Task: estimate the PBEsol result for the (100) face of MgNiSi (P4/nmm) (film 3.8 angstroms in thickness).
Answer: surface energy 1.4 J/m2

Q: What does HISS give for the (100) surface of K3H2F (Immm) (3.9 Å film)?
A: The calculated smallest direct gap is 4.229 eV.

Q: What does r²SCAN give for the (10-10) face of Ta2Co3Si (P6_3/mmc) (film 4.2 angstroms in thickness)?
A: The work function is 4.2 eV.

Q: What does HSE06 give for Rh substituting for V in A15 V3Ge (Pm-3n) (1 in 24)?
A: The density of states within about 0.4 eV of the Fermi level is 0.700 states/eV per atom.